DFT results

According to DFT-r2SCAN, Al2 B3 Ga2 Sb7 (space group R3m, rhombohedral) has an atomic volume of 24.4 A^3/atom.

At the DFT-PBEsol level, Mo1 Si4 Ti3 (space group Pm, monoclinic) (ε_biax = -4.5% in the (001) plane) shows a theoretical E_g of 0.00 eV.

At the DFT-HSE06 level, In2 S2 Se1 Te1 Zn1 (space group P1, triclinic) shows a formation energy from the elements of -0.67 eV atom⁻¹.

According to DFT-PBEsol, Cu5 In1 Zn4 (space group P4/mmm, tetragonal) has an atomic volume of 13.1 A^3/atom.

According to DFT-r2SCAN, Al1 Au2 (space group C2/c, monoclinic) has a mean density of states in a window of roughly ±0.2 eV centred on E_F of 0.241 states/eV per atom.

According to DFT-HSE06, Al2 Co1 Mn1 Pt2 Ti2 (space group C222, orthorhombic) (chemically ordered, P-4m2) has a total magnetic moment per atom of 0.25 μB/atom.

At the G0W0+BSE level, PF3 (space group Ama2) shows a binding energy of the lowest zero-momentum exciton of 2.868 eV, a spectral position of the lowest-energy bright exciton of 7.581 eV, an E_onset (α = 10 μm⁻¹) of 7.364 eV, a power reflection coefficient at 589 nm of 2.753 %, a RI at 589 nm of 1.398 and a RI at 193 nm of 1.626.

At the HSE12+SOC level, Ag1 Au2 Sn1 (space group R3m, rhombohedral) shows a theoretical E_g of 0.00 eV.

According to DFT (LDA), Ga1 Mn3 Se8 V1 (space group R3m, rhombohedral) (ε_biax = +1% in the (0001) plane) has a mean density of states in a window of roughly ±0.4 eV centred on E_F of 0.534 states/eV per atom, a spin polarization ratio near the Fermi energy of -37.35 % and a largest on-site spin moment of 1.970 Bohr magnetons.

At the DFT (LDA) level, B2 Co1 Fe2 (space group P4/mbm, tetragonal) (remark: doubtful: it relaxed to a cell whose proportions differ from the given one's by over 8%) shows a formation energy from the elements of -0.38 eV atom⁻¹.

At the DFT-HSE06 level, Bi1 Mg6 N1 Sb1 (space group F-43m, cubic) (ε_biax = +1% in the (001) plane) shows a theoretical E_g of 0.00 eV.

At the TPSS level, Br5 Rb2 S1 Ta1 (space group I4mm, tetragonal) shows a theoretical lowest direct bandgap of 1.881 eV.